potassium hexabromoiridate (C2/m, no. 12), (001) face, slab thickness = 17.8 Å; DFT (LDA) (remark: doubtful); vacuum work function 5.7 eV
Al1 Pd5 Zn2 (I4/mmm, no. 139), (100) face, slab thickness = 10.0 Å; DFT-r2SCAN; vacuum work function 4.5 eV
SnTe (P63/mmc), (10-10) surface, 11.2 Å film; DFT-PBEsol; vacuum work function 4.4 eV [measured: SnTe (cubic, Fm-3m): work function 5.4 eV (298 K)]
MoCr3Rh4 (I4/mmm), (100) surface, 5.6 Å film; DFT-PBEsol (remark: not the ground state; doubtful); vacuum work function 4.7 eV